When La₃Mn₂I [P-62m] is calculated with GGA-PBE, the net magnetic moment μ is 0.86 Bohr magnetons per atom.
We ran r²SCAN on Ca₃Ni₇Cu₂ [R-3m] (remark: the magnetic order is undecided) and found that its net magnetic moment μ is 0.13 Bohr magnetons per atom.
We ran r2SCAN+U+rVV10 on LiMoO2 [R-3m] and found that its net magnetic moment μ is 0.00 Bohr magnetons per atom.
We ran r²SCAN on Nb₃MoBe₂B₂ [Pmm2] and found that its net magnetic moment μ is 0.00 Bohr magnetons per atom.
We ran r²SCAN on LiBe₂BO₄ [Pmn2₁] and found that its net magnetic moment μ is 0.00 Bohr magnetons per atom.
We ran r²SCAN on La2MnGe6 [Amm2] and found that its net magnetic moment μ is 0.00 Bohr magnetons per atom.
When Cs₂Sb₄O₇ [C2] is calculated with r²SCAN, the net magnetic moment μ is 0.00 Bohr magnetons per atom.
When dimagnesium silicide [Fm-3m] is calculated with r²SCAN, the net magnetic moment μ is 0.00 Bohr magnetons per atom.
We ran r2SCAN+rVV10 on K₄CdAs₂ [R-3m] and found that its net magnetic moment μ is 0.00 Bohr magnetons per atom.
We ran r²SCAN on ScMnH₄ [P4/mmm] and found that its net magnetic moment μ is 0.00 Bohr magnetons per atom.
We ran r2SCAN+U on CrGeO₄ [Cm] and found that its net magnetic moment μ is 0.33 Bohr magnetons per atom.
When Ca₃BiS₃Br₃ [R-3m] is calculated with r2SCAN+rVV10, the net magnetic moment μ is 0.00 Bohr magnetons per atom.
When VFe3 [P4/mmm] is calculated with r²SCAN, the net magnetic moment μ is 1.40 Bohr magnetons per atom.
We ran r2SCAN+U on CoMnO₃(OH) [P2₁] and found that its net magnetic moment μ is 0.00 Bohr magnetons per atom.
We ran r²SCAN on Re₅Os₃Pd₄ [R3m] and found that its net magnetic moment μ is 0.00 Bohr magnetons per atom.
When niobium(II) oxide [Pm-3m] is calculated with GGA-PBEsol, the net magnetic moment μ is 0.00 Bohr magnetons per atom.